DFT results

When a surface Ir atom (bonded to H and 9 Ir, and to Si of the adsorbate; 1.1 Å below the adsorbate-free surface's top heavy atom; one of 2 alike) beside reacted SiH3Cl (split into ClSi (on Ir and O), 2 × H (on Ir) and OH (with O from the slab, with no bond to the surface)) on Ir(111), with a quarter layer of O in fcc hollows (2×2) (coverage 0.98 per nm²) is calculated with r²SCAN ΔSCF on r²SCAN+rVV10 geometries (remark: its lab check passed, but had no case like this; other products may be lower), the iridium 4f7/2 electron binding energy below the Fermi level after calibration against a single experimental peak is 60.71 eV, the Ir 4f7/2 binding energy shift relative to the substrate peak is -0.10 eV, the initial-state component of the Ir 4f7/2 binding energy shift with respect to the substrate line is -0.41 eV and the relaxation contribution to the Ir 4f7/2 chemical shift with respect to the substrate peak is 0.31 eV.